Simulation summary

Calculations on the (1 0 0) Cu6Zn surface (C2/m) (5.1 Å film) with PBEsol yield an average nearest-neighbor distance of 2.477 Å, a film thickness measured between the outermost atomic centers of 4.189 Å and a shortest interatomic contact of 2.453 Å.